When nickel substituting for carbon (Ni(C)) in 4H-silicon carbide (#186) (polytype 4H, site C(k), defect charge +2, Ni off-site after relaxation, similar to interstitial + adjacent vacancy) is calculated with r2SCAN, the Ni displacement from the ideal lattice site is 1.32 Å.